Q: What does DFT-r2SCAN give for Cu3 Ge4 La2 Rh1 in P-4m2?
A: The permittivity at 633 nm (ε1) is -1.4 and the permittivity at 633 nm (ε2) is 17.

Task: estimate the r2SCAN+U result for Li2 Mn1 O8 Ra1 V2 in P-3.
Answer: hole mass (in the ab plane) 11 m_e and hole mass (along c) 17 m_e

Task: estimate the DFT-r2SCAN result for V3W2Cr4 in P-3m1.
Answer: mean Bader basin volume (V) 10.5 Å³, mean Bader basin volume (W) 18.3 Å³ and mean Bader basin volume (Cr) 12.0 Å³

Q: What does r2SCAN+U give for Co3 Mg1 O6 in C2?
A: The bulk modulus is 135 GPa.